Q: What does r²SCAN give for the N-terminated rock-salt TaN(111) / Al-terminated θ-CuAl2(110) junction (stack order bottom → top, 7:3 coincidence-lattice match, strained by at most 1.6%, twist angle 17° between consecutive crystals' close-packed rows) (remark: an idealized interface; a layer is distorted or partly rebuilt)?
A: The shortest N-Cu distance (between the lower TaN and the upper CuAl2) is 2.71 Å and the shortest Ta-Cu distance (between the lower TaN and the upper CuAl2) is 2.68 Å.